compound  case  theory  remark  initial-state chemical shift of the O 1s binding energy from its mean in the defect-free film [eV]  initial-state O 1s core-level binding energy shift relative to the same atom in the defect-free structure [eV]
low-density non-crystalline InGaZnO$_{4}$ (mass density 5.53 g/cm³)  O atom (bonded to 2 In and 1 Ga; 3.38 Å from the defect) at an O vacancy holding two H (charge 0; as two H on metals; the missing O was bonded to 3 In and 1 Ga; nearest metals Ga at 1.9 Å, In at 2.3 Å, In at 2.4 Å, In at 2.8 Å and In at 3.6 Å)  r²SCAN  not checked against measurements; a learned potential made the glass; includes a lasting rearrangement of the glass; with the core hole its sign may differ  -0.19  0.05